Computed values

Formula	Space group	Functional	Result
hexagonal V₃C(101̄2) surface	P6₃22, #182	r2SCAN	E_surf 3.06 J/m^2
rhombohedral In₂MgLi₅	R3̄m, #166	r2SCAN	B_0 30 GPa
orthorhombic MoP	Pnma, #62	r2SCAN	total magnetic moment per atom 0.00 μ_B/atom
tetragonal Cu₂SmGe₂	I4/mmm, #139	r²SCAN, from the optical spectrum	conduction-electron plasma energy 5.12 eV